Simulation summary

Calculations on Cd1 Hg1 Mg2 Se5 Zn1 [Cm, no. 8] with DFT (r2SCAN) yield a mean electron effective mass of 0.15 m_e.

With DFT (r2SCAN), we obtain for I4 Na2 Se1 [I4/mmm, no. 139] (remark: doubtful) a mean electron effective mass of 0.41 m_e.

Calculations on K2 Rb1 Sc3 Se6 [Cm, no. 8] with mBJ (remark: doubtful) yield a mean electron effective mass of 0.97 m_e.

With hybrid DFT (HSE06), we obtain for As4 Ga3 In2 Sb1 [Cm, no. 8] a mean electron effective mass of 0.04 m_e.

Calculations on Al1 O2 S1 Y1 [P4mm, no. 99] with DFT (LDA) yield a mean electron effective mass of 0.47 m_e.

Calculations on Ge1 O1 Sr3 [Imma, no. 74] with HISS yield a mean electron effective mass of 0.14 m_e.

With DFT-PBEsol, we obtain for Cd4 Mg2 S3 Se1 Te2 [P1, no. 1] a mean electron effective mass of 0.13 m_e.

Calculations on I5 K2 P1 [I4mm, no. 107] with DFT (r2SCAN) yield a mean electron effective mass of 0.51 m_e.

Calculations on C6 Si5 Sn1 [Pmm2, no. 25] with GFN1-xTB (tight binding) yield a mean electron effective mass of 0.42 m_e.

Calculations on Cd1 Mg1 Se6 Zn4 [Pmm2, no. 25] with DFT-PBEsol yield a mean electron effective mass of 0.10 m_e.

Calculations on zinc silicate [I4̄2m, no. 121] with mBJ yield a mean electron effective mass of 0.46 m_e.

With LDA (VWN), we obtain for B2 N1 P1 [P3m1, no. 156] (remark: doubtful: the gap is so narrow that the bands may be inverted) a mean electron effective mass of 0.41 m_e.

Calculations on Cd1 Cs2 K2 P2 [R3̄m, no. 166] with DFT-PBEsol yield a mean electron effective mass of 0.30 m_e.

Calculations on F2 Lu1 O6 Sc1 Se2 [Pm, no. 6] with DFT (r2SCAN) yield a mean electron effective mass of 2.14 m_e.

With TASK, we obtain for O6 Pb1 S1 Sr1 [P312, no. 149] a mean electron effective mass of 0.61 m_e.

With SG4, we obtain for Be2 S1 Te3 Zn2 [Pm, no. 6] a mean electron effective mass of 0.31 m_e.

With DFT-PBEsol, we obtain for CdZn5STe5 [Cm] a mean electron effective mass of 0.11 m_e.

Calculations on Ca4 Cl1 I1 N2 [R3̄m, no. 166] with GAM (remark: doubtful) yield a mean electron effective mass of 0.68 m_e.

Calculations on HHgCl3 [P-1] with SCAN+rVV10 yield a mean electron effective mass of 0.57 m_e.

With HSE06+D3(BJ), we obtain for LaYLuF3Br6 [Cm] a mean electron effective mass of 0.70 m_e.

With DFT-PBEsol, we obtain for ordered Mg₀.₂₅Hg₀.₇₅O [Cmcm, no. 63] a mean electron effective mass of 0.32 m_e.

Calculations on Cd3Zn2Te5 [R3m] with DFT (r2SCAN) yield a mean electron effective mass of 0.10 m_e.

With LDA (VWN), we obtain for K1 Pb1 Sb1 [P6₃mc, no. 186] (remark: doubtful: the gap is so narrow that the bands may be inverted) a mean electron effective mass of 0.23 m_e.

Calculations on Ba1 Ca2 O2 Sr1 Te2 [P3m1, no. 156] with DFT (LDA) yield a mean electron effective mass of 0.34 m_e.

Calculations on Ge3 S5 Se1 [R3, no. 146] with DFT (LDA) yield a mean electron effective mass of 0.33 m_e.

Calculations on Cd1 K2 S3 Te1 Th1 [Pm, no. 6] with DFT (r2SCAN) yield a mean electron effective mass of 0.64 m_e.

Calculations on Al3 N7 Sc4 [R3̄m, no. 166] with DFT (r2SCAN) yield a mean electron effective mass of 0.38 m_e.

Calculations on Ge2 Hf1 O8 Sn1 [Cmmm, no. 65] with DFT (r2SCAN) yield a mean electron effective mass of 0.30 m_e.

Calculations on In1 N4 Sc2 Y1 [R3̄m, no. 166] with mBJ yield a mean electron effective mass of 0.52 m_e.

Calculations on As1 In4 P1 Sb2 [Pmm2, no. 25] with mTASK yield a mean electron effective mass of 0.03 m_e.

Calculations on Be1 P2 Sb2 Si2 Zn1 [C2, no. 5] with DFT-PBEsol (remark: doubtful) yield a mean electron effective mass of 0.34 m_e.

With DFT (r2SCAN), we obtain for Ge4 S2 Se3 Sn1 [R3m, no. 160] (remark: doubtful: it relaxed to a cell whose proportions differ from the given one's by over 8%) a mean electron effective mass of 0.24 m_e.